Task: estimate the r2SCAN+rVV10 result for klockmannite CuSe in P6<sub>3</sub>/mmc, hexagonal.
Answer: electric field gradient V<sub>zz</sub> at the Cu site 4.58 10²¹ V/m², Cu quadrupolar asymmetry parameter η<sub>Q</sub> 0.00, ν<sub>NQR</sub>(⁶³Cu) 12.19 MHz and ⁶³Cu quadrupole coupling constant 24.38 MHz

Task: estimate the r2SCAN+rVV10 result for orthorhombic CuSe<sub>2</sub>Cl in I2<sub>1</sub>2<sub>1</sub>2<sub>1</sub>, orthorhombic.
Answer: electric field gradient V<sub>zz</sub> at the Cu site 8.93 10²¹ V/m², Cu quadrupolar asymmetry parameter η<sub>Q</sub> 0.51, ν<sub>NQR</sub>(⁶³Cu) 24.75 MHz and ⁶³Cu quadrupole coupling constant 47.48 MHz

Q: What does r2SCAN+rVV10 give for triclinic CuSeCl<sub>7</sub> in P1, triclinic?
A: The electric field gradient V<sub>zz</sub> at the Cu site is -13.98 10²¹ V/m², the Cu quadrupolar asymmetry parameter η<sub>Q</sub> is 0.03, the ν<sub>NQR</sub>(⁶³Cu) is 37.18 MHz and the ⁶³Cu quadrupole coupling constant is 74.35 MHz.